Calculated properties

r2SCAN meta-GGA predicts that GeSbTe₂ (R3̄m) has a ΔEf of 0.07 eV/atom.
DFT (PBEsol) gives Y4PtTe3 (Pm-3m) a ΔEf of -1.21 eV/atom.